DFT results

| crystal | symmetry | system | method | remark | result |
|---|---|---|---|---|---|
| amorphous ternary oxide containing indium and gallium in a mole ratio of 3 to 1 | - | O atom (neighbours Ga at 2.00 Å (which has 5 O), In at 2.09 Å (5 O), In at 2.14 Å (6 O), In at 2.18 Å (5 O)), defect-free, quenched sample 1, 1 eV broadening, energy scale calibrated to ZnO's measured peak | r2SCAN with half a core hole | such values missed their lab check; a learned potential made the glass | E_onset (O K-edge, σ = 0.25 Mb) 531.65 eV; O K-edge XAS intensity-weighted average energy (IWAE, 528–548 eV) 538.95 eV; energy of the 1st of 3 peaks in the oxygen K-edge X-ray absorption spectrum 533.7 eV; energy of the 2nd of 3 maxima in the oxygen K-edge X-ray absorption spectrum 537.6 eV; energy of the 3rd of 3 peaks in the O K-edge XAS spectrum 541.2 eV |
| clean W(110) | - | (cyclopentadienyl)tris(dimethylamido)hafnium adsorbed on a full inhibitor layer of pyridine (bound by pyridine → C5H4N* + ½ H2; 4.7 per nm²), 1.48 nm² cell, gas at 10 Pa | transition-state theory on optB88-vdW//r2SCAN+rVV10 | not checked against measurements; with estimated vibrations | common logarithm of the fraction of sites occupied by the intact molecule at equilibrium at 250 °C, disregarding reactions -7.7 |
| hydrogen impurity at the (112̄4)[11̄00] symmetric tilt boundary in hexagonal close-packed ruthenium | - | one solute atom per 0.65 nm² | DFT (r2SCAN) | not checked against measurements; the host has moments that may be an artifact | E_seg^FS (interstitial site in bulk Ru → most stable site on either fracture surface, negative = bound) -0.92 eV |
| heavily silicon-doped InAs (F-43m, 1.1×10²¹ dopant atoms/cm³ on 6.25% of the indium sites) | - | periodic array of neutral dopants, at the undoped r2SCAN+rVV10 lattice, no spin-orbit coupling | TASK on r2SCAN geometries | not checked against measurements | doping-induced valence band edge shift (aligned at the host cores) -0.116 eV; retained spectral weight at the valence band maximum (VBM) 95 %; percentage contribution of silicon to the valence band maximum (VBM) 0.5 %; shift of the conduction band minimum on doping, referenced to the host atomic cores -0.238 eV; spectral weight retained by the conduction band edge 96 %; silicon character of the conduction band edge 4.0 % |
| gas-phase ion-pair formation e⁻ + InMe2(NHMe) → InMe(NHMe)⁺ + CH3⁻ + e⁻ | - | - | ωB97M-V//ωB97X-D3(BJ) | not checked against measurements | 0 K thermochemical limit for the reaction 8.84 eV |
| free-standing ZrO₂ slab (parent phase: polar orthorhombic Pca21, orientation: (011), cation layers: 8) | - | polar axis c, bare, faces named by its polarization as cut | r2SCAN+rVV10 | not checked against measurements | relative energy of the parent bulk polymorph, referenced to bulk monoclinic P21/c 34.8 meV per cation |
| SiCl₄ adsorption on GaN(101̄0) bearing Ga–OH and N–H terminations, one per top atom | - | coverage 1.01 per nm², intact | rev-vdW-DF2//r2SCAN+rVV10 | not checked against measurements; at best metastable, as a reacted form is lower in r2SCAN+rVV10 | adsorption energy, defined as E(adsorbate/surface) − E(surface) − E(free adsorbate) -0.53 eV |
| IrSi | Pnma, No. 62 | 0.2 at.% excess Si | PBEsol + transition-state theory with r2SCAN vibrations | the same calculation in r2SCAN missed its lab check on diffusion in compounds; the perfect crystal would probably distort at 0 K; a lower path may exist; the crystal distorts easily, so it may depend on the cell; may not be converged with the cell's size | local Arrhenius slope at 300 °C, as an activation energy, of the net-transport (not tracer) diffusivity of Si in the a direction 2.72 eV; lg D of Si parallel to a at 100 °C, mass-transport diffusivity rather than tracer diffusivity, D in cm² s⁻¹ -38.4; lg D of Si parallel to a at 300 °C, mass-transport diffusivity rather than tracer diffusivity, D in cm² s⁻¹ -25.6; lg D of Si parallel to a at 400 °C, mass-transport diffusivity rather than tracer diffusivity, D in cm² s⁻¹ -22.1 |
| am-Al₂O₃ with a surface OH concentration of 7.2 per nm² | - | C atom (bonded to 3 H and C; one of 2 alike) of intact adsorbed SiH3(NEt2), coverage 0.90 per nm² | r2SCAN+rVV10 | one small patch, and a learned potential made the glass; the surface is metastable, as it has a lower form | length of the C–H bond 1.09 Å; C–C bond length 1.52 Å; z coordinate relative to the highest non-hydrogen atom of the slab without adsorbate 1.3 Å |
| MoF₂(ads) → MoF(ads) + F(ads) on the Mo(111) surface | - | - | harmonic transition-state theory on r2SCAN+rVV10//rev-vdW-DF2 | the same calculation in rev-vdW-DF2 missed its lab check on barriers | log10 kf(200 °C) in s⁻¹ 8.9; log10 kf(300 °C) in s⁻¹ 9.6; log10 kf(400 °C) in s⁻¹ 10.1; lg(k_rev/s⁻¹) at 300 °C, site-normalised, unit coverages 11.1 |
| gas-phase dissociation MoO(Me-amd)2 → MoO(Me-amd) + Me-amd | - | Me-amd: N,N'-dimethylacetamidinato | B2GP-PLYP-D3(BJ)//ωB97X-D3(BJ) | not checked against measurements | bond dissociation energy at 0 K 4.95 eV |
| hydrolytic cleavage of the silicon–carbon bond in Si(OH)₃-CH₂SiH₃ (a molecular model for SiC or SiCO) by liquid water | - | no further explicit waters, etchant at 1 mol/L, an alternative to the lowest path found, dissociative path | DLPNO-CCSD(T)/CBS//B3LYP-D4 plus ωB97M-V/SMD solvation | this method missed its lab check | Gibbs free energy barrier at 25 °C (largest rise from the reactants or any preceding minimum) 227.7 kJ/mol |
| oxygen vacancy (V_O) in amorphous indium gallium zinc oxide with In:Ga:Zn = 1:3:6 | - | 154-atom sample no. 3 | DFT (r2SCAN) | a learned potential made the glass; not checked against measurements | mean energy over all O sites relative to the most stable form found, charge +2, each only locally relaxed 1.43 eV; width (σ) of the energy distribution over all O sites, q = +2, each only locally relaxed 0.69 eV |
| Na₂AuSn₃ | P6₃/mmc, No. 194 | r2SCAN structure | DFT (PBEsol) | - | ρλ along the a axis at constant λ 49.2 ×10⁻¹⁶ Ω m²; c-axis ρ₀λ figure of merit in the constant-mean-free-path approximation 44.6 ×10⁻¹⁶ Ω m²; resistivity times electron mean free path (same λ for all states, from the directional mean of the conductivity) 47.5 ×10⁻¹⁶ Ω m² |
| amorphous phase of In-Ga-Zn-O with 2:3:1 cation stoichiometry | - | O atom (bonded to 2 Ga and 1 Zn; 3.41 Å from the defect) at an O vacancy (charge +2; the missing O was bonded to 2 Ga and 1 Zn; nearest metals Zn at 1.6 Å, Ga at 2.4 Å, Ga at 2.7 Å, Zn at 3.5 Å and Ga at 3.5 Å) | HSE06 on r2SCAN geometries | such values missed their lab check; a learned potential made the glass | nuclear quadrupole coupling constant C_Q of ¹⁷O 6.61 MHz |
| CCH₂CH₂CCCH₂CHC* → CCH₂CH₂C* + CCH₂CHC* on Ir(211) precovered with 3.7 O atoms/nm² | - | 1.09 nm² cell | harmonic transition-state theory on RPBE//rev-vdW-DF2 | the layer rearranges into a higher form than its reference, and a lower one may exist | log10 kf(200 °C) in s⁻¹ 2.2; log10 kf(300 °C) in s⁻¹ 4.1; log10 kf(400 °C) in s⁻¹ 5.4 |
| Σ87 (11 -7 2)[11-2] symmetric tilt grain boundary in bcc Ta | - | - | DFT (r2SCAN) | this method missed its lab check; may depend on the cell's size | EGB 1.517 J/m²; area-normalised excess volume 0.16 Å |
| migration of one CH₃CH(CH₂)CH₃ group from surface-bound Al(CH₃CH(CH₂)CH₃)3Cl to surface-bound Ta(CH₃)₃Cl to produce Al(CH₃CH(CH₂)CH₃)2Cl* and Ta(CH₃CH(CH₂)CH₃)(CH₃)₃Cl* on the Al-terminated Al₃Ta(110) slab | - | - | harmonic transition-state theory on r2SCAN+rVV10//rev-vdW-DF2 | the same calculation in rev-vdW-DF2 missed its lab check on barriers; a pose with a barely broken bond is lower | lg(k_rev/s⁻¹) at 300 °C, site-normalised, unit coverages -4.7 |
| H⁺ dissociation from C₄H₈NO₄⁺ (the conjugate acid of C₄H₇NO₄) in aqueous medium | - | ligand, in any protonation state: L-aspartate | r2SCAN-D4/SMD//B3LYP-D4 with no outer waters and a literature proton hydration energy | the same calculation in ωB97M-V/SMD missed its lab check; the method's mean absolute error on like measurements is 3.4 log units | pKa value at 25 °C -0.6 |
| HfAl₂O₅ glass | - | reaction Al-O + H2O → Al-OH + H-O of one molecule with one Al-O bond, at one 1.71 Å bond picked for a low transition state, with the attacked Al bonded to 4 O, and the leaving O to 2 Al and 1 Hf at angles of 123° and 128° to the bond | PBE0-D3(BJ) on r2SCAN+rVV10 geometries | barely checked against measurements; a learned potential made the glass; other bonds change too; probably about 0.2 eV too low, to judge by coupled cluster on molecules; the search is unsure in glasses with a metal; the attacked bond doesn't fully break | ΔE‡ (relative to the separated gas molecule and glass) 0.13 eV; Ea (from the molecule's lowest state next to the bond) 0.52 eV |
| amorphous InGaZnO₄ with a low mass density of 4.75 g cm⁻³ | - | O atom (bonded to 2 In and 1 Ga; 2.84 Å from the defect) at an O vacancy holding one H (charge -1; as H on metal; the missing O was bonded to 2 In and 1 Zn; nearest metals Zn at 1.8 Å, In at 2.3 Å, In at 2.3 Å, Ga at 3.2 Å and Ga at 3.7 Å) | HSE06 on r2SCAN geometries | such values missed their lab check; a learned potential made the glass; metals trap two of the electrons, and in HSE06 such forms are almost never as stable as charge +1 | nuclear quadrupole coupling constant C_Q of ¹⁷O 4.78 MHz |
| Hf₂Ni₂Sn | P4/mbm, No. 127 | - | RPBE | not checked against measurements; the lattice has imaginary phonons at 295 K in one or more functionals | ballistic-limit conductance per cross-sectional area, current crossing the (001) plane 0.675 ×10¹⁵ S/m²; ballistic-limit conductance per cross-sectional area, current crossing the (100) plane 0.262 ×10¹⁵ S/m²; ballistic-limit conductance per cross-sectional area, current crossing the (110) plane 0.253 ×10¹⁵ S/m²; ballistic-limit conductance per cross-sectional area, current crossing the (101) plane 0.626 ×10¹⁵ S/m²; ballistic-limit conductance per cross-sectional area, current crossing the (111) plane 0.588 ×10¹⁵ S/m²; mean ballistic G/A, averaged over all planes 0.431 ×10¹⁵ S/m² |
| VRh3 | Pm-3m | - | RPBE + Boltzmann transport with electron-phonon scattering | the same calculation in r2SCAN missed its lab check on Hall coefficients for a constant mean free path | initial slope dρ_H/dB of the ordinary Hall resistivity at 295 K (negative if electron-like) 3.64 ×10⁻¹⁰ m³/C; Hall mobility limited by electron-phonon scattering at T = 295 K 30 cm²/(V s) |
| β-Si3N4(0001) with 6.0 NH2 and 6.0 NH per nm² | - | band of the Si-C stretch of CH3 bonded to Si (mixed with the skeletal bend at Si bonded to C and three N; rock of CH3 bonded to Si; the lower in wavenumber of 2 such; one mode per cell) at the reacting site after the step N-H* + SiMe2(NMe2)2 → N-SiMe(NMe2)2* + CH4, 1.5 nm² cell | DFT (PBEsol) | such values missed their lab check in r2SCAN+rVV10; the product may have lower forms | ν̃_harm 700 cm^-1 |
| methylated amorphous SiO2 (a model of SiOCH), with 2.8 Si-CH3 and 1.4 OH per nm² | - | inhibitor layer of chlorotrimethylsilane (bound by SiMe3Cl + H* → SiC3H9* + HCl), 1.45 nm² cell | rev-vdW-DF2//r2SCAN+rVV10 | r2SCAN+rVV10 missed its lab check on layers' densities and losses; another form might fill its gaps; one patch of a glass that a learned potential made; the slab may have a lower form; this layer may not form | saturation coverage, until sites run out or further molecules gain over 0.5 eV less than the first 0.7 molecules per nm² |
| neutral Zn atom interacting with a neutral Sr atom in vacuum | - | lowest electronic state found, spin-unrestricted | scalar-relativistic r2SCAN | - | expectation value of the S² operator with the atoms 1.2 Å apart 2.01; expectation value of the S² operator with the atoms 1.3 Å apart 2.01; expectation value of the S² operator with the atoms 1.4 Å apart 2.01; expectation value of the S² operator with the atoms 1.5 Å apart 2.01; expectation value of the S² operator with the atoms 1.6 Å apart 2.01; expectation value of the S² operator with the atoms 1.8 Å apart 2.02 |
| diamond cubic Si | - | vacancy-In pair (V_Si–In_Si), charge -1, spin 1, about D3d symmetry, nucleus: In with 6 Si at 2.83 to 2.85 Å, part of the defect, 2.83 Å from the atom with the most spin | DD-PBE0 on HSE06 geometries | - | ∫(ρ↑ − ρ↓) dV over the atom's Voronoi cell 0.003 electrons |
| bond scission in MoOCl₄* yielding MoCl₄* + O* on hexagonal MoSi₂(101̄1) terminated by Si atoms | - | - | harmonic transition-state theory on r2SCAN+rVV10//rev-vdW-DF2 | the same calculation in rev-vdW-DF2 missed its lab check on barriers; it probably has a faster way to split; only an estimate, as no saddle converged; further bonds break past the saddle | log10 kf(200 °C) in s⁻¹ 4.5; log10 kf(300 °C) in s⁻¹ 6.0; log10 kf(400 °C) in s⁻¹ 7.1; log10 of the reactive uptake coefficient per gas-surface collision at T = 300 °C 0.0 |
| amorphous In-Zn oxide (In:Zn = 1:3) | - | O atom (bonded to 2 In and 1 Zn; to 2 In and 2 Zn without the defect; 1.67 Å from the defect) at interstitial H (charge +1; as a hydroxyl; nearest metals Zn at 2.4 Å, Zn at 2.5 Å, Zn at 2.6 Å, In at 2.7 Å and Zn at 2.8 Å) | DFT (r2SCAN) | not checked against measurements; a learned potential made the glass; includes a lasting rearrangement of the glass; without the cell's charged background, about 0.2 eV higher per unit of positive charge; with the core hole its sign may differ | initial-state ΔBE(O 1s) vs. the O mean in the defect-free film -0.23 eV; defect-induced initial-state shift in the O 1s binding energy of the same atom -0.21 eV |
| a (001) superlattice of perovskite SrTiO3 and BaTiO3 | - | 1 and 3 cation planes in turn, stress-free, space group Cm, pseudocubic axes a ≤ b | DFT (PBEsol) | not checked against measurements; the cell is polar, so this may be a frozen ferroelectric's response; omits the quantum motion that keeps real SrTiO3 non-polar | ionic polarisation (point-charge model, formal valences) 21.2 μC/cm² |
| the reaction CH2C(CH)OH* → CH2C(CH)O* + H* on Cu(111) | - | - | RPBE//rev-vdW-DF2 | not checked against measurements | reaction energy for separately adsorbed reactants and products 0.64 eV |
| F atom elimination from S₂F₂ upon gas-phase electron capture to leave the SSF⁻ anion | - | parent molecule: disulfur difluoride | B2GP-PLYP-D3(BJ)//ωB97X-D3(BJ) | not checked against measurements | 0 K thermochemical limit for the reaction 1.11 eV |